First-principles data

[r²SCAN] ordered In0.5Al0.25Ga0.25S (space group P1), on the lattice of In2AlGaSe4 (remark: without LO-TO splitting): highest zone-center phonon = 417 cm-1
[r²SCAN+D3(BJ)] ordered Hf0.5Ti0.5Te2 (space group P2/m), at 1.5 GPa (remark: without LO-TO splitting): highest zone-center phonon = 255 cm-1
[r²SCAN] Pb4HgS2Se3 (space group R3m) (remark: without LO-TO splitting): highest zone-center phonon = 232 cm-1
[rVV10] PtS2Cl2 (space group C2/m), +0.8% uniaxial strain along [010] (remark: without LO-TO splitting): highest zone-center phonon = 415 cm-1
[r²SCAN] MgSe (space group F-43m), on the lattice of MgPo (remark: without LO-TO splitting): highest zone-center phonon = 144 cm-1
[r²SCAN] SrZrPt2 (space group P4/mmm) (remark: without LO-TO splitting): highest zone-center phonon = 191 cm-1
[r²SCAN] ordered ZnGe0.5Si0.5P2 (space group I-4) (remark: without LO-TO splitting): highest zone-center phonon = 472 cm-1
[HSE] In4NP2As (space group P3m1) (remark: without LO-TO splitting): highest zone-center phonon = 523 cm-1
[HSE] Mg2YAg3 (space group P4/mmm) (remark: without LO-TO splitting): highest zone-center phonon = 214 cm-1
[r²SCAN+D4] GaSe (space group Pnnm) (remark: without LO-TO splitting): highest zone-center phonon = 303 cm-1 [experiment: GaSe (ε, P-6m2): highest zone-centre phonon 308 cm⁻¹ (298 K, A1' mode, Raman)]
[rigid-ion Morse (force field)] Ba2ZrGeO6 (space group P4/mmm) (remark: without LO-TO splitting): highest zone-center phonon = 897 cm-1
[PET-OMat-S (machine-learned potential)] CrB4 (space group Immm) (remark: without LO-TO splitting): highest zone-center phonon = 910 cm-1